crystal, symmetry, system, method, result
titanium disilicide, "Cmcm, No. 63", "Cr diffusion via vacancies, on Ti's site, paired with a vacancy of Ti, axes a < c < b", PBEsol on r2SCAN geometries, μ(Cr) in the lowest-energy state 0 μB
MoP, P-6m2, Cr migration by the interstitial mechanism, optB86b-vdW on r2SCAN geometries, transition-state chromium magnetic moment 0.3 μB
niobium diboride, "P6/mmm, No. 191", "Cr diffusion via vacancies, on Nb's site, paired with a vacancy of Nb", RPBE on r2SCAN geometries, transition-state chromium magnetic moment 1.22 μB
pentatitanium trisilicide, "P63/mcm, No. 193", "Cr diffusion via vacancies, on Ti's site, paired with a vacancy of Ti", r2SCAN, μ(Cr) in the lowest-energy state 0 μB; relaxation volume Ω_rel of the lowest-energy state -13.2 Å3; shortest Cr–Ti interatomic distance in the most stable configuration 2.50 Å; shortest Cr–Si interatomic distance in the most stable configuration 2.53 Å
tantalum disilicide, "P6222, No. 180", "Cr diffusion via vacancies, on Ta's site, paired with a vacancy of Ta", PBEsol on r2SCAN geometries, transition-state chromium magnetic moment 0 μB
Ti3SiC2, P63/mmc, Cr on Si's site, optB86b-vdW on r2SCAN geometries, μ(Cr) 2.03 μB
NiAl, Pm-3m, "Cr migration by the vacancy mechanism, on Ni's site, paired with a vacancy of Ni", RPBE on r2SCAN geometries, transition-state chromium magnetic moment 2.62 μB